DFT results

Nb2PdSe6 (C2/m, no. 12) was studied in r2SCAN+D3(BJ), where its E_f equals -0.81 eV per atom.

Within rVV10, MoW2NbS8 (Imm2, no. 44) is found to have a N(E) within ~0.4 eV of EF of 0.309 states/eV per atom.